First-principles data

Compound & Symmetry & Theory & Remark & Result \\
\hline
TaW₂C₂ & C2/m & PET-MAD-S 1.6 (machine-learned potential) & - & highest zone-centre vibration of the computed cell 683.4 cm⁻¹ \\
AlO & Imm2 & PBEsol & - & highest zone-centre vibration of the computed cell 710.3 cm⁻¹ \\
Sc₂InP & C2/m & PET-OMat-S (machine-learned potential) & - & highest zone-centre vibration of the computed cell 354.6 cm⁻¹ \\
W2Se5O & I4/mmm & r2SCAN & - & highest zone-centre vibration of the computed cell 554.1 cm⁻¹ \\
AlIn₄P₄Sb & P1 & HSE06 & - & highest zone-centre vibration of the computed cell 411.2 cm⁻¹; energy of mixing from In5P4Sb and Al5P4Sb in the I-4 structure 2.864 meV/atom \\
MnCdTe₂ & P4̄m2 & r2SCAN & - & highest zone-centre vibration of the computed cell 184.5 cm⁻¹; largest spin moment on one atom 4.572 μB; energy of mixing from CdTe and MnTe in the F-43m structure -10.79 meV/atom \\
GaP & P4₂/mnm & r2SCAN & - & highest zone-centre vibration of the computed cell 398.8 cm⁻¹ \\
NbNi₄Ga & P1̄ & PET-OMat-S (machine-learned potential) & - & highest zone-centre vibration of the computed cell 285.4 cm⁻¹ \\
Ga₂Te₃ & C2/m & r2SCAN+D3(BJ) & - & highest zone-centre vibration of the computed cell 252.4 cm⁻¹ \\
RbK₃Zn₂Se₄ & Cm & HSE06 & - & highest zone-centre vibration of the computed cell 219.6 cm⁻¹; energy of mixing from K2ZnSe2 and Rb2ZnSe2 in the Ibam structure 2.660 meV/atom \\
Au₃TlTiS₄ & P4̄3m & PBEsol & - & highest zone-centre vibration of the computed cell 395.0 cm⁻¹; Poisson's ratio (Hill average) 0.407; longitudinal speed of sound in a polycrystal 3.065 km/s; transverse speed of sound in a polycrystal 1.216 km/s; elastic Debye temperature 142.4 K \\
InGa₂AlAs₄ & Amm2 & HISS & - & highest zone-centre vibration of the computed cell 366.5 cm⁻¹; energy of mixing from In3AlAs4 and Ga3AlAs4 in the Amm2 structure 17.78 meV/atom \\
Sr₂HgAs₂ & Cmc2₁ & HSE06 & - & highest zone-centre vibration of the computed cell 170.4 cm⁻¹ \\
GeSSe & Cmmm & SevenNet-l3i5+D3(BJ) (machine-learned potential) & doubtful: it relaxed to a cell whose proportions differ from the given one's by over 8% & highest zone-centre vibration of the computed cell 400.7 cm⁻¹ \\
CsRb3C4N4 & Fmm2 & N12 & doubtful: the result may have an error that comes from the set-up or the analysis & highest zone-centre vibration of the computed cell 2190 cm⁻¹ \\
Hg₂SnGeAs₂P₂ & C2 & LDA & - & highest zone-centre vibration of the computed cell 336.7 cm⁻¹; energy of mixing from Hg2SnGeP4 and Hg2SnGeAs4 in the I-4 structure 4.830 meV/atom \\
SrSnO₃ & R3̄ & r2SCAN & - & highest zone-centre vibration of the computed cell 617.8 cm⁻¹ \\
ordered HgTe₀.₅Se₀.₅ & P4̄m2 & PBEsol & - & highest zone-centre vibration of the computed cell 158.9 cm⁻¹; energy of mixing from HgTe and HgSe in the F-43m structure 11.17 meV/atom \\
Mg2MoWSe8 & C2 & r2SCAN+rVV10 & - & highest zone-centre vibration of the computed cell 335.0 cm⁻¹ \\
Na3Ca3P2Sb & P-62m & r2SCAN & - & highest zone-centre vibration of the computed cell 248.0 cm⁻¹ \\
MnOsSi₄ & P4/mmm & PET-OMat-S (machine-learned potential) & - & highest zone-centre vibration of the computed cell 529.2 cm⁻¹ \\
Ce₃GaO & Pm3̄m & MACE-MPA-0 (machine-learned potential) & - & highest zone-centre vibration of the computed cell 374.2 cm⁻¹ \\
Ta₂WZn & P4/mmm & PET-OMat-S (machine-learned potential) & - & highest zone-centre vibration of the computed cell 211.3 cm⁻¹ \\
Al₂BiSbO₈ & Immm & HSE06 & - & highest zone-centre vibration of the computed cell 789.6 cm⁻¹; energy of mixing from AlBiO4 and AlSbO4 in the Cmmm structure 5.811 meV/atom \\